Calculated properties

## TiGe2V2O10 (space group P42/mnm)
r²SCAN+U results
total magnetic moment per atom: 0.00 μB per atom

## La2FeAlO6 (space group R-3)
HSE06 results
total magnetic moment per atom: 0.00 μB per atom

## Y6Ge4SiTe (space group P21/m, no. 11)
r2SCAN results
total magnetic moment per atom: 0.00 μB per atom

## Mg6OsTe35O78 (space group P1, no. 1)
r2SCAN results
remark: the magnetic order is undecided
total magnetic moment per atom: 0.02 μB per atom

## barium tin tungsten oxide (Ba2SnWO6) (space group P21/c, no. 14)
r2SCAN results
total magnetic moment per atom: 0.00 μB per atom

## AlB2-type MnB2 (space group P6/mmm)
r2SCAN results
total magnetic moment per atom: 0.00 μB per atom
experiment: saturation moment per atom = 0.19 μB (per Mn atom, corrected for Mn3B4 impurity)

## InB3O5 (space group P212121, no. 19)
HSE06 results
total magnetic moment per atom: 0.00 μB per atom

## NiAs-type magnesia (space group P63/mmc, no. 194)
r²SCAN+U results
total magnetic moment per atom: 0.00 μB per atom

## ordered K2W1.5Mo1.5O10 (space group P21, no. 4)
r²SCAN+U+rVV10 results
total magnetic moment per atom: 0.00 μB per atom

## O3-type potassium chromite
r²SCAN+U results
total magnetic moment per atom: 0.00 μB per atom

## Al2Mo2O8(AsO4) (space group C2/c, no. 15)
r²SCAN+U results
remark: the magnetic order is undecided
total magnetic moment per atom: 0.06 μB per atom

## FeNi2Rh3 intermetallic (space group Cmmm, no. 65)
r2SCAN results
remark: the magnetic order is undecided
total magnetic moment per atom: 1.19 μB per atom

## alpha-germanium monoselenide (space group Pnma, no. 62)
vdW-DF-cx results
total magnetic moment per atom: 0.00 μB per atom

## Al3TiN4 (space group Pmn21)
r2SCAN results
total magnetic moment per atom: 0.00 μB per atom

## Pb2LaCl2F5 (space group I4/mmm)
r²SCAN+rVV10 results
total magnetic moment per atom: 0.00 μB per atom

## silver copper zinc oxide (AgCu4ZnO8) (space group I-4m2, no. 119)
r2SCAN results
total magnetic moment per atom: 0.00 μB per atom

## gallium zirconium nitride (GaZr4N4) (space group P4mm, no. 99)
r2SCAN results
total magnetic moment per atom: 0.00 μB per atom

## barium tin arsenide (BaSn2As2) (space group R-3m, no. 166)
rev-vdW-DF2 results
total magnetic moment per atom: 0.00 μB per atom

## Hg3In2As4Se12 (space group P-42c, no. 112)
r²SCAN+rVV10 results
total magnetic moment per atom: 0.00 μB per atom

## yttrium ruthenium aluminum boride (YRu2Al2B) (space group P4/mmm, no. 123)
r2SCAN results
total magnetic moment per atom: 0.00 μB per atom

## CaPoO3 (space group Pnma, no. 62)
r2SCAN results
total magnetic moment per atom: 0.00 μB per atom

## YAg2In (space group Fm-3m)
r2SCAN results
total magnetic moment per atom: 0.00 μB per atom

## CuSc15O16(SeO3)8 (space group P1, no. 1)
r2SCAN results
total magnetic moment per atom: 0.03 μB per atom

## terbium molybdenum silicide (TbMoSi) (space group Pmmn, no. 59)
r2SCAN results
remark: 4f moments left out; the magnetic order is undecided
total magnetic moment per atom: 0.00 μB per atom

## Zr12TlInC6Te4 (space group P-6, no. 174)
r2SCAN results
total magnetic moment per atom: 0.00 μB per atom

## Ca3HfP2Se2 (space group R-3m, no. 166)
r²SCAN+rVV10 results
total magnetic moment per atom: 0.00 μB per atom

## CsHf12C3N12 (space group C2/m)
PBEsol results
total magnetic moment per atom: 0.00 μB per atom

## copper(II) ferrite (space group P4122, no. 91)
r2SCAN results
total magnetic moment per atom: 0.14 μB per atom
experiment: CuFe2O4 (inverse spinel): saturation moment per atom = 0.186 μB (0 K)

## actinium zinc oxide (Ac2ZnO4) (space group P42/ncm, no. 138)
r2SCAN results
total magnetic moment per atom: 0.00 μB per atom

## Sr3Hg12TeS14 (space group C2, no. 5)
r²SCAN+rVV10 results
total magnetic moment per atom: 0.00 μB per atom

## titanium tin oxide (TiSn6O8) (space group F-43m, no. 216)
r²SCAN+rVV10 results
total magnetic moment per atom: 0.00 μB per atom

## B5O3N3 (space group P-62m, no. 189)
r2SCAN results
total magnetic moment per atom: 0.00 μB per atom